Simulation summary

Cu3Si2 (space group R-3m) was studied in PBEsol, where its V/N equals 12 Å³ per atom.
Within LDA, WV4C5 (space group P-6m2, #187) is found to have a density of states N(E) averaged over approximately E_F ± 0.2 eV of 0.919 states/eV per atom.
HfNbTi2N4 (space group Cmmm, #65) was studied in TM, where its heat of formation equals -1.7 eV/atom.
Within HSE06, La2Pd2PBiO2 (space group P4mm, #99) is found to have a heat of formation of -1.9 eV/atom.
TlPbTeI (space group R3m) was studied in r2SCAN, where its hole effective mass (harmonic mean over directions) equals 0.373 mₑ.
Within r²SCAN+D3(BJ), TaSe2 (space group P-6m2) (-3% biaxial strain in the (0001) plane) is found to have a relative change in the (0001) interplanar spacing of 0.882 %.
LiMnSb (space group P4/nmm, #129) was studied in HSE06 (remark: not the ground state), where its magnetic moment equals 1.7 μB per atom.
Within PBEsol, Ca2SeF2 (space group I4/mmm, #139) (remark: without LO-TO splitting) is found to have a highest Γ-point phonon frequency of 362 1/cm.
Within PET-OMat-S (machine-learned potential), Cu3AsSe4 (space group P-43m, #215) is found to have a G_VRH of 16.69 GPa, a Hill Young's modulus E_H of 46.07 GPa, an elastic stiffness constant C11 of 79.80 GPa, an elastic stiffness constant C12 of 56.32 GPa, an elastic stiffness constant C44 of 21.13 GPa and a highest zone-center phonon frequency of the computed cell of 201.7 1/cm. As measured, Cu3AsSe4 (I-42m) has a shear modulus of 25.2 GPa (298 K, ultrasound) and a Young's modulus of 70 GPa (298 K).
magnesium indium selenide (space group I-42m, #121) (+1.6% equibiaxial strain in (110)) was studied in PET-MAD-S 1.6 (machine-learned potential), where its V/N equals 29 Å³ per atom.
Within r²SCAN+D3(BJ), InGaSeTe (space group P3m1, #156) is found to have a frequency of the lowest Γ-point optical mode (negative values denote imaginary frequencies) of 16.06 1/cm.
Within MACE-MPA-0 (machine-learned potential), PbCrF6 (space group R-3m) (remark: without LO-TO splitting) is found to have a highest Γ-point phonon frequency of 556 1/cm.